With r2SCAN+rVV10, we obtain for Cs2CePa2Se6 (C2/m) a N(EF) including spin-orbit coupling of 0.51 per eV per atom. Calculations on CoPd5Pt6 (Immm) with r²SCAN yield a N(EF) including spin-orbit coupling of 1.22 per eV per atom. With r²SCAN, we obtain for Ac4AuO7 (C2/m) a N(EF) including spin-orbit coupling of 0.04 per eV per atom. Calculations on TiTa2Ge2 (P4/mbm) with r²SCAN yield a N(EF) including spin-orbit coupling of 0.25 per eV per atom. With r²SCAN, we obtain for RhIr2Pt (Pmm2) a N(EF) including spin-orbit coupling of 1.02 per eV per atom and a binding energy per atom relative to free atoms (SOC included) of 5.80 eV/atom. Calculations on Ir4PdGa5 (P4/mmm) with r²SCAN yield a N(EF) including spin-orbit coupling of 0.21 per eV per atom. With r²SCAN, we obtain for Zr2Au (I4/mmm) a N(EF) including spin-orbit coupling of 0.43 per eV per atom. With r²SCAN, we obtain for ordered Ba0.5Sr0.5InSn (P6_3/mmc) a N(EF) including spin-orbit coupling of 0.29 per eV per atom. Calculations on CuAu5Ge (C2/c) with r²SCAN yield a N(EF) including spin-orbit coupling of 0.31 per eV per atom. Calculations on U5Mo10B24 (Pmmn) with r²SCAN yield a N(EF) including spin-orbit coupling of 0.45 per eV per atom. Calculations on Sc3IrO (R-3c) with r²SCAN yield a N(EF) including spin-orbit coupling of 0.87 per eV per atom and a binding energy per atom relative to free atoms (SOC included) of 6.05 eV/atom. With r²SCAN, we obtain for Cu5Au5Zn2 (C2/m) a N(EF) including spin-orbit coupling of 0.28 per eV per atom. With r²SCAN, we obtain for Zr2TaAl (P4/mmm) a N(EF) including spin-orbit coupling of 1.00 per eV per atom and a binding energy per atom relative to free atoms (SOC included) of 5.75 eV/atom. Calculations on Ba2Rh2Sn3 (C2/m) with r²SCAN yield a N(EF) including spin-orbit coupling of 0.43 per eV per atom. With r²SCAN, we obtain for Y3RhPt2InSn2 (Amm2) a N(EF) including spin-orbit coupling of 0.45 per eV per atom. Calculations on Sc3HfZn2 (P4/mmm) with r²SCAN yield a N(EF) including spin-orbit coupling of 0.86 per eV per atom and a binding energy per atom relative to free atoms (SOC included) of 3.74 eV/atom.